Calculated properties

Within r2SCAN, La2B3C2 [P2/m] is found to have a NN B–C separation of 1.44 Å and a NN La–C separation of 2.77 Å.

Sr2LaPd4Ge4 [Immm] was studied in r2SCAN, where its reflectance at 450 nm equals 38 %, its reflectance at 550 nm equals 53 %, its reflectance at 633 nm equals 54 % and its reflectance at 650 nm equals 54 %.